Computed values

| compound | symmetry | system | method | volume per atom [Å³/atom] |
|---|---|---|---|---|
| trigonal Zn5Cd2CaO8 | P3m1 | - | DFT (PBEsol) | 13.4 |
| trigonal GeBi4Te7 | P-3m1 | (0001) in-plane biaxial strain of +1.5% | GFN1-xTB (tight binding) | 29.1 |